- polar orthorhombic (Pca21) Hf0.25Zr0.75O2 with Ca on 6.25% of the cation sites and compensating vacancies on 3.12% of the O sites, stress-free, one quasi-random Zr23Hf7Ca2O62 cell: HSE06 mean strain-clamped static permittivity, electronic plus ionic 23.8, εaa(0) at fixed strain, a being the long axis 20.6, b-axis static k value at fixed strain 24.3, static dielectric constant along the polar c axis at fixed strain 26.4
- a free-standing (110) film of 6 cation layers cut from tetragonal (P42/nmc) Hf0.5Zr0.5O2, indexed on a 3.6 × 3.6 × 5.2 Å cell, Hf and Zr in alternate planes, with 2 × (O replaced by NH) on each face per 26 Å² cell: PBEsol on r2SCAN+rVV10 geometries (remark: not checked against measurements; the bare film is only metastable; it may have no barrier to the lower form; only metastable) energy of reaction of the bare film with NH₃ to release H₂O, per O replaced by NH (exothermic if negative) 0.779 eV